Calculated properties

Calculations on BaMg2O3 [Cmc21] with r²SCAN yield a total magnetic moment per atom of 0.0 Bohr magnetons per atom.
Calculations on SnRb<sub>2</sub>As<sub>2</sub>Se<sub>6</sub> [#147] with r2SCAN+rVV10 yield a total magnetic moment per atom of 0.0 Bohr magnetons per atom.